Computed values

Formula & Case & Functional & Remark & Intrinsic coercive field from the path's steepest slope (forward) [MV/cm] & Intrinsic coercive field from the path's steepest slope (backward) [MV/cm] \\
\hline
La/Ta co-substituted Pca2₁ Hf$_{0.5}$Zr$_{0.5}$O$_{2}$ (La on 6.25% of cation sites, Ta on 6.25% of cation sites) & (001) film at 0% biaxial strain, one quasi-random Hf14Zr14La2Ta2O64 cell, uniform polarization reversal with the polar and spacer layers swapping roles & r²SCAN+rVV10 & this method missed its lab check; real films switch at far lower fields & 10.3 & 10.1 \\
Hf$_{0.5}$Zr$_{0.5}$O$_{2}$ in the polar orthorhombic (Pca2₁) phase with anion-site N (3.12%) and compensating vacancies on 1.56% of the O sites & (111) film at +2% biaxial strain, one quasi-random Hf16Zr16O61N2 cell, uniform polarization reversal with the polar and spacer layers swapping roles & r²SCAN+rVV10 & this method missed its lab check; real films switch at far lower fields & 8.8 & 5.6 \\
Hf$_{0.25}$Zr$_{0.75}$O$_{2}$:Sc (Pca2₁, 12.5% cation-site substitution, 3.12% of O sites vacant for charge balance) & stress-free, one quasi-random Zr21Hf7Sc4O62 cell, uniform polarization reversal with oxygen crossing the cation planes, through Pbcm & r²SCAN+rVV10 & this method missed its lab check; real films switch at far lower fields & 17.8 & 18.7 \\
Ti-substituted Pca2₁ Hf$_{0.25}$Zr$_{0.75}$O$_{2}$, 3.12% of cation sites & stress-free, one quasi-random Zr24Hf7TiO64 cell, uniform polarization reversal through the tetragonal structure & r²SCAN+rVV10 & this method missed its lab check; real films switch at far lower fields & 11.8 & 11.5 \\
polar orthorhombic (Pca21) ZrO2 with Sr on 3.12% of the cation sites, compensating vacancies on 1.56% of the O sites and uncompensated vacancies on 3.12% of the O sites & stress-free, one quasi-random Zr31SrO61 cell, uniform polarization reversal with oxygen crossing the cation planes, through Pbcm & DFT (LDA) & the same calculation in r2SCAN+rVV10 missed its lab check; real films switch at far lower fields & 13.0 & 12.5 \\
ZrO$_{2}$ in the polar orthorhombic (Pca2₁) phase with anion-site N (3.12%) and compensating vacancies on 1.56% of the O sites & (111) film at -2% biaxial strain, Zr32O61N2 cell, uniform polarization reversal with the polar and spacer layers swapping roles & r²SCAN+rVV10 & this method missed its lab check; real films switch at far lower fields & 10.0 & 4.9 \\
wurtzite AlN alloyed with Nd at 4.17% of the cation sites & stress-free, one quasi-random Al46Nd2N48 cell, uniform polarization reversal through the layered hexagonal structure & DFT (LDA) & the same calculation in r2SCAN+rVV10 missed its lab check; real films switch at far lower fields & 28.3 & 28.2 \\
GaN (wurtzite), Sr content 8.33% and Si content 8.33% of cation sites & stress-free, one quasi-random Ga40Sr4Si4N48 cell, uniform polarization reversal through the layered hexagonal structure & DFT (LDA) & the same calculation in r2SCAN+rVV10 missed its lab check; real films switch at far lower fields & 45.2 & 47.2 \\
wurtzite AlN with Ca on 16.7% of the cation sites and Zr on 16.7% of the cation sites & (0001) film at +3% biaxial strain, one quasi-random Al32Ca8Zr8N48 cell, uniform polarization reversal through the layered hexagonal structure & DFT-PBEsol & the same calculation in r2SCAN+rVV10 missed its lab check; real films switch at far lower fields & 13.7 & 13.6 \\
HfO$_{2}$:Mg (Pca2₁, 6.25% cation-site substitution, 3.12% of O sites vacant for charge balance) & (111) film at 0% biaxial strain, one quasi-random Hf30Mg2O62 cell, uniform polarization reversal through the tetragonal structure & DFT (LDA) & the same calculation in r2SCAN+rVV10 missed its lab check; the tetragonal structure is distorted; real films switch at far lower fields & 13.5 & 11.8 \\
polar orthorhombic (Pca21) Hf0.5Zr0.5O2 with Er on 6.25% of the cation sites and compensating vacancies on 1.56% of the O sites & (111) film at -2% biaxial strain, one quasi-random Hf15Zr15Er2O63 cell, uniform polarization reversal through the tetragonal structure & DFT (r2SCAN) & the same calculation in r2SCAN+rVV10 missed its lab check; real films switch at far lower fields & 8.2 & 7.4 \\
HfO$_{2}$:Be (Pca2₁, 3.12% cation-site substitution, 1.56% of O sites vacant for charge balance) & (001) film at 0% biaxial strain, one quasi-random Hf31BeO63 cell, uniform polarization reversal with oxygen crossing the cation planes, through Pbcm & DFT (LDA) & the same calculation in r2SCAN+rVV10 missed its lab check; real films switch at far lower fields & 26.4 & 17.4 \\
GaN (wurtzite), Ca content 25% and Nb content 12.5% of cation sites & stress-free, one quasi-random Ga30Ca12Nb6N48 cell, uniform polarization reversal through the layered hexagonal structure & DFT (LDA) & the same calculation in r2SCAN+rVV10 missed its lab check; real films switch at far lower fields & 18.3 & 18.7 \\
Hf$_{0.75}$Zr$_{0.25}$O$_{2}$:La (Pca2₁, 6.25% cation-site substitution, 1.56% of O sites vacant for charge balance) & stress-free, one quasi-random Hf23Zr7La2O63 cell, uniform polarization reversal through the tetragonal structure & DFT (r2SCAN) & the same calculation in r2SCAN+rVV10 missed its lab check; the tetragonal structure is distorted; real films switch at far lower fields & 17.6 & 8.2 \\
wurtzite AlN:O with 6.25% anion-site substitution and 2.08% of cation sites vacant for charge compensation & (0001) film at +2% biaxial strain, Al47N45O3 cell, uniform polarization reversal through the layered hexagonal structure & r²SCAN+rVV10 & this method missed its lab check; real films switch at far lower fields & 28.9 & 28.9 \\
O-deficient orthorhombic Pca2_1 ZrO$_{2}$ with uncompensated vacancies on 1.56% of the O sites & (111) film at 0% biaxial strain, Zr32O63 cell, uniform polarization reversal with oxygen crossing the cation planes, through Pbcm & DFT (LDA) & the same calculation in r2SCAN+rVV10 missed its lab check; real films switch at far lower fields & 14.0 & 14.2 \\